{"compound": "La3GaO6(110) surface", "space_group": "Cmc2_1", "method": "HSE06, as a correction to r2SCAN", "electron affinity by HSE06 [eV]": 0.23, "ionisation energy by HSE06 at the most stable face [eV]": 5.74}
{"compound": "NaGaO2", "space_group": "Pna21", "system": "(100) surface", "method": "HSE06, as a correction to r2SCAN", "electron affinity by HSE06 [eV]": 2.54, "ionisation energy by HSE06 at the most stable face [eV]": 7.20}
{"compound": "Li6Nb2O7", "space_group": "P-1", "system": "(001) surface", "method": "HSE06, as a correction to r2SCAN", "electron affinity by HSE06 [eV]": 0.85, "ionisation energy by HSE06 at the most stable face [eV]": 2.17}
{"compound": "scheelite-type CaMoO4(001) surface", "space_group": "I4_1/a", "method": "HSE06, as a correction to r2SCAN", "electron affinity by HSE06 [eV]": 3.49, "ionisation energy by HSE06 at the most stable face [eV]": 8.55}
{"compound": "ordered RbMg0.5Zn0.5F3(110) surface", "space_group": "P4/mmm", "method": "HSE06, as a correction to r2SCAN", "remark": "from the mean of two faces 2.0 eV apart; about 0.7 eV more on a face of like energy", "electron affinity by HSE06 [eV]": 0.34, "ionisation energy by HSE06 at the most stable face [eV]": 8.01}
{"compound": "scheelite CaWO4(001) surface", "method": "HSE06, as a correction to r2SCAN", "electron affinity by HSE06 [eV]": 2.86, "ionisation energy by HSE06 at the most stable face [eV]": 8.69}
{"compound": "orthorhombic LaGaO3(121) surface", "space_group": "Pnma", "method": "HSE06, as a correction to r2SCAN", "electron affinity by HSE06 [eV]": 2.00, "ionisation energy by HSE06 [eV]": 7.46}
{"compound": "Sr3Al2O6(001) surface", "space_group": "I4/mmm", "method": "HSE06, as a correction to r2SCAN", "electron affinity by HSE06 [eV]": 0.74, "ionisation energy by HSE06 at the most stable face [eV]": 4.42}